DFT results

Crystal	Symmetry	Functional	Result
TiCu₅Sn₂	P4/mmm	r2SCAN	elastic constant (C11) 208 GPa; elastic constant (C12) 71.1 GPa; elastic constant (C13) 115 GPa; elastic constant (C33) 149 GPa; elastic constant (C44) 58.7 GPa; elastic constant (C66) 25.1 GPa
Mn₂TaO₅	Cmcm	r2SCAN+U	volume 13 Å³ per atom
Cu3ZnGa	Cmcm	r2SCAN	mean Bader basin volume (Cu) 12.5 Å³; mean Bader basin volume (Zn) 12.8 Å³; mean Bader basin volume (Ga) 14.2 Å³
Pd₅Pt₄Ga₄	I4/m	r2SCAN	shear modulus 45.1 GPa; Young's modulus 125 GPa; Poisson ratio 0.38; density 13.7 g/cm³; hydrostatic bulk modulus 171 GPa; universal anisotropy index 0.43
CaAu₂ZnAl₂	P3̄m1	r2SCAN	mean Bader basin volume (Ca) 14.5 Å³; mean Bader basin volume (Au) 33.8 Å³; mean Bader basin volume (Zn) 14.4 Å³; mean Bader basin volume (Al) 10.1 Å³
KGdMnSe3	Cmcm	r2SCAN+rVV10	hole mass (along b) 1.2 m_e; hole mass (along c) 3.8 m_e; hole mass (along a) 5.4 m_e
NbVWMo	F4̄3m	r2SCAN	states at the Fermi level 0.72 per eV per atom
Sc3Ni4Ge4	Immm	r2SCAN	mean Bader charge (Sc) 1.59 e; mean Bader charge (Ni) -0.52 e; mean Bader charge (Ge) -0.68 e
Na3GaP2	Ibam	r2SCAN	bulk over shear modulus 1.88; longitudinal sound speed 4.33 km/s; transverse sound speed 2.42 km/s; mean sound speed 2.69 km/s; Debye temperature 283 K; minimum lattice thermal conductivity 0.64 W/(m K)
Hf2RhGa2	P4/mbm	r2SCAN	absorption of a small sphere in water (400 to 700 nm) 12 μm²/μm³; absorption of a small sphere in water (700 to 1350 nm) 5.5 μm²/μm³
Cu₂MnSbO₄	P3̄m1	r2SCAN	mean spins with what they induce (Mn) 4.01 μB
La₂Co₂Te	P6₃/mmc	r2SCAN	colour CIELAB (L*) 72; colour CIELAB (a*) 1; colour CIELAB (b*) 1; colour CIELAB (C*) 1
Fe₂PdBr₈	C2/m	r2SCAN+U+rVV10	magnetic moment 0.0 μB per atom
KHg₂AlBr₄	P1	r2SCAN+rVV10	theoretical least direct gap with spin-orbit coupling 2.10 eV
TaMnCoGa	F4̄3m	r2SCAN	formation energy -0.2 eV per atom
K₂LaPuO₄	P2/m	r2SCAN+U	field gradient Vzz (La) 19.3 ×10²¹ V/m²; field gradient's asymmetry (La) 0.08; quadrupole coupling size (La) 96.1 MHz; highest NQR line (La) 20.6 MHz